DFT results

We ran rev-vdW-DF2 on Ir(cod) adsorbed on Ir(111) (cod: 1,5-cyclooctadiene) and found that its shortest bond from adsorbate Ir to surface Ir is 2.56 angstrom, its maximum Ir–C bond distance in the adsorbate is 2.20 angstrom and its maximum C-C bond length within the adsorbate is 1.54 angstrom.
We ran transition-state theory on ωB97M-V//r²SCAN+rVV10 on the reaction HfCl4 → HfCl3* + Cl* at a full inhibitor layer of 2,2,6,6-tetramethyl-3,5-heptanedione (enol) (bound by Hthd + OH* → C11H19O2* + H2O; 1.7 per nm²) on a-HfO2 (6.7 OH/nm²) (surface cell area 1.19 nm², p = 10 Pa) (remark: not checked against measurements; from a constrained structure, not a true saddle; in the adsorbed product the ligand only bridges to the surface; one patch of a glass that a learned potential made; the product can fall back, so it assumes a further step that takes 1 s; the top may be a constrained point on the way into the layer; with estimated vibrations) and found that its log10(r_net / s⁻¹) per site at 150 °C, competing reactions neglected is -8.5, its log10(r_net / s⁻¹) per site at 250 °C, competing reactions neglected is -7.1 and its log10(r_net / s⁻¹) per site at 350 °C, competing reactions neglected is -7.4.
When a near-interface O vacancy with both H and F added, for a-HfO2 on a-InGa3Zn2O8 (depth in a-InGa3Zn2O8 = 0.7 Å, relative to interface 1) is calculated with HISS (remark: one site in one model; one charge is only metastable; the passivant doesn't stay bonded at the defect; the same calculation in HSE06 missed its lab check), the E(+2/+1) − E_V, with E_V of amorphous InGa3Zn2O8 is 4.87 eV.
We ran r2SCAN meta-GGA on Mn at the coincidence interface of Cu(111) with Ta-terminated WC-type TaN(0001) (substituting on the most compressed Cu site, one solute atom per 0.66 nm², matched at 4:3 surface cells, rotated by 30°, TaN strained by -0.6% and -0.6%) (remark: not checked against measurements; an idealized interface, with no sites tried inside the TaN) and found that its segregation energy ΔE_seg from a bulk Cu substitutional site (negative if bound) is -0.04 eV.